| Formula | Case | Method | Remark | NQCC C_Q for ¹⁷O [MHz] |
|---|---|---|---|---|
| amorphous indium gallium oxide with an atomic In:Ga ratio of 1:5 | O atom (bonded to 3 Ga; 3.32 Å from the defect) at interstitial H (charge +1; as a hydroxyl; nearest metals Ga at 2.4 Å, Ga at 2.5 Å, Ga at 2.6 Å, In at 2.8 Å and Ga at 2.8 Å) | HSE06 on r2SCAN geometries | such values missed their lab check; a learned potential made the glass | 6.02 |